Computed values

Q: What does HSE06 with r2SCAN's spin-orbit shift give for In2Se3-oct on GeH (remark: unreliable, as it has next to no gap)?
A: The calculated band gap Eg of the bottom layer is 1.95 eV and the calculated band gap Eg of the top layer is 1.50 eV.

Q: What does HSE06 with r2SCAN's spin-orbit shift give for the PtSSe/PtSe2 vdW heterojunction?
A: The calculated band gap Eg of the bottom layer is 1.74 eV and the calculated band gap Eg of the top layer is 2.11 eV.

Q: What does HSE06 with r2SCAN's spin-orbit shift give for the MoSeS/PdSe2 vdW heterojunction?
A: The calculated band gap Eg of the bottom layer is 2.25 eV and the calculated band gap Eg of the top layer is 1.94 eV.

Task: estimate the HSE06 with r2SCAN's spin-orbit shift result for the PbBi2Te4/HfNBr vdW heterojunction.
Answer: calculated band gap Eg of the bottom layer 2.97 eV

Task: estimate the HSE06 with r2SCAN's spin-orbit shift result for the PtO2/SnS vdW heterojunction.
Answer: calculated band gap Eg of the bottom layer 2.13 eV and calculated band gap Eg of the top layer 3.43 eV

Q: What does HSE06 with r2SCAN's spin-orbit shift give for In2Se3-tet on CdI2?
A: The calculated band gap Eg of the bottom layer is 3.12 eV and the calculated band gap Eg of the top layer is 1.50 eV.

Task: estimate the HSE06 with r2SCAN's spin-orbit shift result for the LaOI/phosphorene vdW heterojunction.
Answer: calculated band gap Eg of the bottom layer 1.55 eV and calculated band gap Eg of the top layer 4.50 eV

Task: estimate the HSE06 with r2SCAN's spin-orbit shift result for the Bi2Te2Se/SnSe2 vdW heterojunction.
Answer: calculated band gap Eg of the bottom layer 1.45 eV